formula & space group & system & theory & remark & result \\
\hline
orthorhombic Sr3In2P4 & Pnnm & P monovacancy (VP), Wyckoff site 4g, x = 0.24, y = 0.57, z = 0 & DD-RSH-CAM & - & transition level above valence band (+1/0) 1.03 eV; transition level below conduction band (+1/0) 0.40 eV; transition level above valence band (0/-1) 1.21 eV; transition level below conduction band (0/-1) 0.22 eV \\
tetragonal Ba3SiO5 & I4/mcm & O self-interstitial (O_i), in the growth regime where the defect forms most readily & r²SCAN with HSE06 band edges & further charges may be stable & formation energy with Fermi level in mid gap 1.22 eV \\
Bi2Ti4O11 & C2/m & neutral Bi vacancy, Bi-rich & r2SCAN & - & unrelaxed formation energy 8.64 eV; change of net moment 1 μB \\
orthorhombic Ag2SnSe2S & Cmc21 & Ag monovacancy (VAg), in the growth regime where the defect forms most readily & r²SCAN+rVV10 with HSE06 band edges & - & formation energy with Fermi level at valence band top (charge 0) 0.69 eV; formation energy with Fermi level at valence band top (charge -1) 0.88 eV \\